With r2SCAN, we obtain for the Br–vacancy complex in Al in Fm-3m, #225 (equilibrium vacancies, 1 bar Br<sub>2</sub>, compound formation excluded) (remark: not checked against measurements) a log₁₀ c<sub>eq</sub> (dissolved Br atoms per host atom, T = 100 °C) of -34.2, a log₁₀ c<sub>eq</sub> (dissolved Br atoms per host atom, T = 400 °C) of -20.6 and a log₁₀ c<sub>eq</sub> (dissolved Br atoms per host atom, T = 800 °C) of -14.3.
With PBEsol on rescaled r²SCAN geometries, we obtain for interstitial bromine in WN in Pm-3m, #221 (Br kicks out one N and occupies its site, HBr and H<sub>2</sub> partial pressures of 1 bar each, neglecting compound formation) (remark: not checked against measurements; the lowest interstitial has a host atom off its site, which may take a high barrier to reach; in the undisturbed crystal it would dissolve less, bind to vacancies much more strongly and perhaps move faster; the small cell strains the interstitial, raising its energy) a log₁₀ c<sub>eq</sub> (dissolved Br atoms per host atom, T = 100 °C) of -77.7, a log₁₀ c<sub>eq</sub> (dissolved Br atoms per host atom, T = 400 °C) of -45.1 and a log₁₀ c<sub>eq</sub> (dissolved Br atoms per host atom, T = 800 °C) of -29.9.
With r²SCAN+rVV10 on rescaled r²SCAN geometries, we obtain for interstitial bromine in NiSi in Pnma, #62 (Br kicks out one Si and occupies its site, HBr and H<sub>2</sub> partial pressures of 1 bar each, neglecting compound formation) (remark: not checked against measurements; the small cell strains the interstitial, raising its energy) a log₁₀ c<sub>eq</sub> (dissolved Br atoms per host atom, T = 100 °C) of -85.3, a log₁₀ c<sub>eq</sub> (dissolved Br atoms per host atom, T = 400 °C) of -49.6 and a log₁₀ c<sub>eq</sub> (dissolved Br atoms per host atom, T = 800 °C) of -33.0.